First-principles data

Compound	Symmetry	System	Method	Result
cubic Ru₂NiAl intermetallic	Fm3̄m, no. 225	+1% (001) biaxial strain, out-of-plane dimension fixed	r²SCAN	calculated energy gap 0.00 eV
monoclinic Cu₂VTe₃Se	Cm, no. 8	-	LDA+U	calculated energy gap 0.00 eV
monoclinic InSb₃STe₅	Cm, no. 8	-	r²SCAN+rVV10	cell volume per atom 31.3 Å³/atom
cubic lithium hafnium rhodium germanide (LiHfRhGe)	F4̄3m, no. 216	-	GGA-PBEsol	cell volume per atom 14.6 Å³/atom